| formula | case | method | remark | result |
|---|---|---|---|---|
| interstitial H near the interface of SiO2 with the polar 4H-SiC faces, (0001) and (000-1) | 2.4 Å into the 4H-SiC from interface 2, the C face, (000-1), of 4H-SiC against SiO2, bonded to 1 C + 1 Si at charge +1, bonded to 1 C at charge -1 | HSE06 hybrid DFT | one site in one model; this method missed its lab check | (0/-1) charge transition level above the VBM of amorphous SiO2 4.46 eV; (0/-1) charge transition level below the CBM of amorphous SiO2 3.01 eV |
| N vacancy in the near-interface region of SiO2 on polar-face GaN | GaN (0001) Ga-face against SiO2, interface 1, 1.3 Å into GaN, site bonded to 4 Ga | HSE06 hybrid DFT | one site in one model; the defect moves or rebonds away from this site; includes a wider rearrangement of the stack; this method missed its lab check | (0/-1) charge transition level above the VBM of amorphous SiO2 4.06 eV; (0/-1) charge transition level below the CBM of amorphous SiO2 3.41 eV |
| an O vacancy near the interface of amorphous Al2O3 on amorphous SiO2 | 5.9 Å into the amorphous SiO2 from interface 1, at a site bonded to 2 Si | HSE06 hybrid DFT | one site in one model; not converged with the cell's size; this method missed its lab check | (+1/0) charge transition level above the VBM of amorphous SiO2 2.96 eV; (+1/0) charge transition level below the CBM of amorphous SiO2 4.51 eV |
| interstitial O near the interface of amorphous HfO2 on amorphous SiO2 | 2.2 Å into the amorphous SiO2 from interface 2, bonded to 1 O + 1 Si at charge 0, bonded to 1 Hf + 1 Si at charge -2 | HSE06 hybrid DFT | one site in one model; a metastable level; includes a wider rearrangement of the stack; the defect moves or rebonds away from this site; not converged with the cell's size; this method missed its lab check | (-1/-2) charge transition level above the VBM of amorphous SiO2 1.58 eV; (-1/-2) charge transition level below the CBM of amorphous SiO2 5.89 eV |
| extra O atom at an interstitial site near the amorphous SiO2/amorphous InGaZnO4 interface | 1.6 Å inside a-SiO2 from interface 2, coordinated by 2 O (q = +2) or 2 Si (q = -2) | HSE06 hybrid DFT | one site in one model; a metastable level; the defect moves or rebonds away from this site; not converged with the cell's size; this method missed its lab check | (-1/-2) charge transition level above the VBM of amorphous SiO2 2.93 eV; (-1/-2) charge transition level below the CBM of amorphous SiO2 4.54 eV |
| silicon vacancy near the interface between SiO2 and Si0.75Ge0.25(001) strained to the Si lattice | 8.9 angstroms inside the Si0.75Ge0.25 from interface 2, at a site with 1 Ge and 3 Si bonds | HSE06 hybrid DFT | one site in one model; one charge is only metastable; not converged with the cell's size; this method missed its lab check | (+1/0) charge transition level above the VBM of amorphous SiO2 4.31 eV; (+1/0) charge transition level below the CBM of amorphous SiO2 3.16 eV |
| Si vacancy near the interface of SiO2 on Si(001) under 1.5% biaxial tension | d = 7.6 Å into Si from interface 1, 4 bonded Si neighbours | HSE06 hybrid DFT | one site in one model; this method missed its lab check | (0/-1) charge transition level above the VBM of amorphous SiO2 4.05 eV; (0/-1) charge transition level below the CBM of amorphous SiO2 3.42 eV |